Computed values

compound	symmetry	case	theory	remark	result
Hf₂ZrCN₂	C2	Imm2 order	PBE	-	density of electronic states g(E) within roughly 0.4 eV on either side of the Fermi level 0.261 states/eV per atom; ΔE relative to the C2 configuration 0.444 meV/atom
hcp In	P6₃/mmc	-	PBE+D3(BJ)	-	density of electronic states g(E) within roughly 0.4 eV on either side of the Fermi level 0.472 states/eV per atom; ΔE relative to R3̄m -0.81 meV/atom
Ru2Ni3Si10	I4/mmm	-	SCAN	-	density of electronic states g(E) within roughly 0.4 eV on either side of the Fermi level 0.297 states/eV per atom
W2MoVS8	Pmm2	-3% biaxial strain in the (010) plane	PBE+rVV10L	-	density of electronic states g(E) within roughly 0.4 eV on either side of the Fermi level 0.251 states/eV per atom
WNb₃S₇Se	P3m1	at 6 GPa	PBE+D3(BJ)	doubtful	density of electronic states g(E) within roughly 0.4 eV on either side of the Fermi level 0.530 states/eV per atom
Ag6PbO5	I4mm	on the lattice of Na6PbO5	WC	doubtful	density of electronic states g(E) within roughly 0.4 eV on either side of the Fermi level 0.249 states/eV per atom
In₃Au₅Se₄	C2/m	-	LAK	doubtful	density of electronic states g(E) within roughly 0.4 eV on either side of the Fermi level 0.106 states/eV per atom
ZnCdPbO₃	P4mm	at 6 GPa	rev-vdW-DF2	-	density of electronic states g(E) within roughly 0.4 eV on either side of the Fermi level 0.091 states/eV per atom
TiMo₃Fe₈	P3m1	-1.5% uniaxial strain along [0001]	r2SCAN	-	density of electronic states g(E) within roughly 0.4 eV on either side of the Fermi level 1.305 states/eV per atom
La₃Au₄	R3̄	-	r2SCAN	-	density of electronic states g(E) within roughly 0.4 eV on either side of the Fermi level 0.738 states/eV per atom
FeNi₃B₃	Cc	-1.6% biaxial strain in the (001) plane	PBE	-	density of electronic states g(E) within roughly 0.4 eV on either side of the Fermi level 0.567 states/eV per atom; spin polarisation near the Fermi level -18.59 %; maximum spin magnetic moment on a single atom 1.173 μB; E_strained − E_unstrained 6.301 meV/atom; avg. in-plane stress (+ = tension) -7.463 GPa
Ga₃As₂Sb	P2/m	-	r2SCAN	-	density of electronic states g(E) within roughly 0.4 eV on either side of the Fermi level 0.451 states/eV per atom